formula  case  functional  remark  V_2 − V_1 (mean electrostatic potential at each layer's atoms, layers numbered from the bottom) [mV]  V_3 − V_2 (mean electrostatic potential at each layer's atoms, layers numbered from the bottom) [mV]  V_4 − V_3 (mean electrostatic potential at each layer's atoms, layers numbered from the bottom) [mV]  V_5 − V_4 (mean electrostatic potential at each layer's atoms, layers numbered from the bottom) [mV]
a 5-layer stack of MoS2 in AbA CaC AcA CbC BcB stacking  sites lettered from the bottom, anions in capitals  rev-vdW-DF2  not checked against measurements  69.9  0.2  -62.0  -10.3
5-layer stack of WS2 in AbA BaB CbC BaB AbA stacking  stacking written from the bottom layer up, anion sites capitalized  rev-vdW-DF2  not checked against measurements  8.8  61.0  -61.0  -8.8
5-layer stack of WSe2 in AbA CaC BcB AbA BaB stacking  stacking written from the bottom layer up, anion sites capitalized  HSE06 on r2SCAN+rVV10 geometries  not checked against measurements  51.9  46.0  45.0  -7.1
5-layer stack of BN in Ab Bc Ca Ac Ca stacking  stacking written from the bottom layer up, anion sites capitalized  optB86b-vdW  not checked against measurements  163.1  145.3  3.7  -23.8